Q: What does r²SCAN+rVV10 give for a surface O atom (bonded to 3 La, and to C of the adsorbate; 0.4 Å above the adsorbate-free surface's top heavy atom) beside intact adsorbed hexafluoroacetylacetone (enol) on bare h-La<sub>2</sub>O<sub>3</sub>(0001) (θ = 0.83 nm⁻²)?
A: The length of the shortest oxygen–lanthanum bond is 2.56 Å, the longest O–La bond is 2.62 Å and the distance from surface O to the bonded C atom of the adsorbate is 1.40 Å.